Task: estimate the r2SCAN result for YNi2P2 [No. 139].
Answer: intrinsic resistivity at 300 K 17 μΩ cm

Q: What does r2SCAN+rVV10 with independent particles and HSE06's gap, where absorption reaches 1 per μm give for LiTcO2F4 [P-421m] (remark: by direct transitions alone, 0.05 eV above the indirect gap)?
A: The threshold energy hν for an absorption coefficient of 1 per micron is 4.23 eV.

Task: estimate the phonons alone in PBEsol, at 300 K result for D022 HfGa3 [I4/mmm].
Answer: electron MFP at room temperature 13.8 nm

Q: What does r2SCAN+rVV10 give for NaCaSb [No. 216]?
A: The magnetic moment is 0.0 μB/atom.

Task: estimate the r2SCAN result for GaSbO4 [Cmmm].
Answer: largest principal effective mass of holes 1.88 m_e, separation ΔE between the top valence band and the next lower band at the hole band edge 0.68 eV, smallest direct gap between the first and second conduction bands near the band edge 4.13 eV and minimum VB1–VB2 splitting over states near the VBM 0.60 eV

Task: estimate the r2SCAN result for Ti2NbIn [No. 123].
Answer: D_calc 6.89 g/cc, formation energy ΔEcp relative to the most competing phases -19 meV/atom, cohesive energy per atom 4.75 eV atom⁻¹ and density of states at the Fermi level 0.87 per eV per atom

Q: What does r2SCAN+rVV10 give for Cs2AgGeBr2Cl4 [No. 139]?
A: The atomic volume is 28 Å³/atom.

Task: estimate the r2SCAN result for LiScMg2Sn2 [No. 115].
Answer: D_calc 3.65 g/cc, formation energy ΔEcp relative to the most competing phases 40 meV/atom and cohesive energy per atom 3.00 eV atom⁻¹

Task: estimate the r2SCAN result for La2AlRhO6 [No. 148].
Answer: formation enthalpy -3.0 eV atom⁻¹

Q: What does r2SCAN+rVV10 with independent particles and r2SCAN+rVV10's gap give for CsScSe2 [No. 166] (gap: own, wavelength: 589, thickness: 500)?
A: The IPA optical dielectric constant is 6.45.

Q: What does r2SCAN+rVV10 give for Rb2AgAsCl6 [No. 225]?
A: The m*_DOS,e is 0.89 m_e, the minimum directional electron effective mass is 0.36 m_e, the m*e along the heaviest axis is 0.36 m_e, the energy of the next band above the CBM at the same k-point, relative to the CBM is 2.34 eV, the hole density-of-states effective mass is 1.04 m_e and the effective hole mass mh* along the direction of smallest mass is 0.39 m_e.

Task: estimate the a learned potential, which relaxed it where DFT didn't result for ZrRh6Be4 [No. 187].
Answer: average atomic volume at the MLIP-relaxed geometry 12.31 Å³/atom, formation energy of the structure optimised solely with a machine-learnt potential -0.450 eV atom⁻¹ and ΔE_hull from MLFF-only structural relaxation 228 meV/atom